At the r2SCAN level, Al2 Ba3 Sn3 (space group Cmcm, no. 63) shows a density of states at the Fermi energy including spin-orbit interaction of 0.26 per eV per atom.
According to r2SCAN, Ag3 In1 Sn4 Sr2 (space group P-4m2, no. 115) has a real part of the dielectric function at 633 nm of 3.9 and an ε″(633 nm) of 19.
At the r2SCAN+rVV10 shifted to the HSE06 gap level, C6H11BrN2O (space group P-1, no. 2) shows a long-wavelength refractive index of 1.75, an optical permittivity ε_opt of 3.06, a refractive index n (λ = 589 nm) of 1.80, a Δn (long-wavelength limit) of 0.311, a birefringence at 589 nm of 0.368 and an Abbe number of 20.
According to r2SCAN shifted to the HSE06 gap, Ag4O2N2S (space group Pna21) has a long-wavelength refractive index of 2.31, an optical permittivity ε_opt of 5.33, a refractive index n (λ = 589 nm) of 2.47, a Δn (long-wavelength limit) of 0.114, a birefringence at 589 nm of 0.180 and an absorption threshold for vertical transitions at α = 1 μm⁻¹ of 2.61 eV.
At the r2SCAN level, Au8 Ca3 Si3 (space group C2/m, no. 12) shows a reflectivity (450 nm) of 53 %, a reflectivity (550 nm) of 59 %, a reflectivity (633 nm) of 60 % and a reflectivity (650 nm) of 60 %.
At the r2SCAN level, Pt2 Ta1 Zn1 (space group P4/mmm, no. 123) shows a shear modulus G of 97.6 GPa, a modulus of elasticity in tension of 255 GPa, a Poisson's ratio of 0.31, a density ρ of 17.4 g/cc, a modulus of hydrostatic compression of 220 GPa and a universal anisotropy of 0.49.
According to r2SCAN, C1 Mo2 Pu1 Si2 (space group P4/mmm, no. 123) has a real part of the dielectric function at 633 nm of 6.2 and an ε″(633 nm) of 22.
According to r2SCAN+rVV10, Cs1 Cu1 Mn1 Se2 (space group Cmme, no. 67) has an electron effective mass of 0.58 m_0.
At the r2SCAN level, Ag2 Ga3 Sc3 (space group Cmcm, no. 63) shows an interband ε_2 at 0.5 eV of 85, an interband ε_2 at 0.75 eV of 50, an interband ε_2 at 1 eV of 29, an interband ε_2 at 1.25 eV of 25, an interband ε_2 at 1.5 eV of 21 and an interband ε_2 at 2 eV of 14.
At the r2SCAN level, Nd2O2(O2) (space group C2/m) shows a compression modulus of 142 GPa.
At the r2SCAN level, Ag1 Co2 Zn3 (space group Cmmm, no. 65) shows a maximum ρλ over the transport axes of 14.2 ×10⁻¹⁶ Ω m² and a degree of transport spin polarisation of 92 %.
According to HSE06, K2FeF5·H2O (space group C2/c) has a calculated direct gap E_g^dir of 5.13 eV.